Simulation summary

compound & space group & functional & remark & enthalpy of mixing ΔH_mix from the Pmm2 end members BaPbTi2O6 and BaCaTi2O6 [meV per atom] \\
\hline
Ba2CaPbTi4O12 & Fmm2 & r2SCAN+rVV10 & doubtful: the cell and its end members may not have kept one structure & 1.227 \\